crystal & space group & functional & mean plasma frequency [eV] \\
\hline
Co$_{4}$Ga$_{3}$Ge & Im$\bar{3}$m & r2SCAN, from the Fermi surface & 4.49 \\
VCuAl$_{2}$ & P4/mmm & r2SCAN, from the Fermi surface & 3.41 \\
Fe3Ni13 & P4/mmm & r2SCAN, from the Fermi surface & 6.07 \\
Co$_{2}$Al & P$\bar{3}$m1 & r2SCAN, from the Fermi surface & 5.72 \\
Sc6Co5 & Immm & r2SCAN, from the Fermi surface & 2.37 \\
Ta$_{6}$Al$_{7}$ & R$\bar{3}$m & r2SCAN, from the Fermi surface & 3.64 \\
D022 VAl3 & I4/mmm & r2SCAN, from the Fermi surface & 1.17 \\
TaGe & P2$_{1}$3 & r2SCAN, from the Fermi surface & 4.37 \\
FeCu$_{3}$Al$_{4}$ & P4/mmm & r2SCAN, from the Fermi surface & 4.73 \\
NiRhAl2 & P4/mmm & r2SCAN, from the Fermi surface & 5.34 \\
CuSb & P6$_{3}$/mmc & r2SCAN, from the Fermi surface & 7.66 \\
ScCoAl & Amm2 & r2SCAN, from the Fermi surface & 1.69 \\